ScSe2 [C2/m]
functional: DFT (r2SCAN)
phononic thermal conductivity κph parallel to the crystallographic a axis at 300 K from the BTE at the r2SCAN level: 2.80 W/(m K)
b-axis κl at T = 300 K obtained by solving the BTE with the r²SCAN functional: 7.65 W/(m K)
κL,c(300 K) from DFT (r2SCAN) + phonon BTE: 6.70 W/(m K)
cutoff MFP giving half of the total lattice thermal conductivity at 300 K by the BTE with the r2SCAN meta-GGA: 30.1 nm
lattice contribution to the thermal conductivity at 300 K (directional average, single isotope per element, r2SCAN + BTE): 5.86 W/(m K)
proportion of heat-carrying phonon scattering due to four-phonon interactions in an r2SCAN BTE calculation at 300 K: 8.3 %

Sc3BN [R-3m]
functional: DFT (r2SCAN)
D_calc: 3.49 g/cm3
energy above the convex hull of competing phases: 44 meV/atom
energy of cohesion: 5.72 eV atom⁻¹
electronic DOS g(EF): 0.48 per eV per atom

Cs2CdSiSe4 [Fddd]
functional: r2SCAN+rVV10
net magnetic moment μ: 0.00 μB per atom

Sc2B2C [R-3m], spin-orbit: if heavy
functional: anisotropic Eliashberg theory in r2SCAN
anisotropic Migdal–Eliashberg critical temperature Tc (r²SCAN, SOC-corrected where applicable): 1.4 K

3R-copper(I) aluminate, temperature: 300
functional: Boltzmann equation in the hybrid HSE06
direction-averaged lattice thermal conductivity κ_lat at 300 K from the HSE06 phonon BTE: 60.74 W/(m K)
LTC in the most thermally resistive direction at 300 K from the phonon Boltzmann equation at the HSE06 level: 52.94 W/(m K)
lattice thermal conductivity anisotropy ratio κ_max/κ_min at 300 K (BTE, HSE06): 1.44
average phonon linewidth-to-frequency ratio at 300 K from the Boltzmann transport equation with HSE06: 0.87 %
κC/(κP + κC) at 300 K (phonon BTE, HSE06): 0.24 %
expt.: thermal conductivity 3.5 W/(m K) (delafossite, 298 K)

Zr2BeB3 [P-6m2]
functional: DFT (r2SCAN)
bulk modulus K: 209 GPa

Li4IrN2 [P63/mmc]
functional: DFT (r2SCAN)
energy above the convex hull of competing phases: 106 meV/atom
electronic DOS g(EF): 0.28 per eV per atom

Cs2Hf2Ge3Ta2O16 [Cmm2]
functional: r2SCANh
net magnetic moment μ: 0.00 μB per atom